Computed values

r²SCAN run on SiB₅C in Cm, monoclinic finished: density = 2.64 g/cm³, energy above competing phases = 81 meV/atom, cohesive energy = 6.20 eV/atom
r²SCAN run on ScGa₅As in Pmm2, orthorhombic finished: density = 5.42 g/cm³, energy above competing phases = 67 meV/atom, cohesive energy = 3.40 eV/atom, states at Fermi level = 0.25 per eV per atom
r²SCAN run on Fe6Zn in R-3m finished: density = 7.72 g/cm³, energy above competing phases = 113 meV/atom, cohesive energy = 4.10 eV/atom, states at Fermi level = 0.72 per eV per atom
r²SCAN run on La2ZrO5 in C2/c finished: density = 6.07 g/cm³, energy above competing phases = 45 meV/atom, cohesive energy = 7.19 eV/atom